[DFT-HSE06] As3LaO6 [P4_332]: formation energy from the elements = -1.76 eV per atom
[r²SCAN+rVV10] CoNa2O8RbV2 [P-3m1]: formation energy from the elements = -2.26 eV per atom
[DFT-PBEsol] aluminum tungsten oxide AlWO4 [Pmn2_1]: formation energy from the elements = -2.43 eV per atom
[r²SCAN+rVV10] YScTe6 [Amm2]: formation energy from the elements = -0.94 eV per atom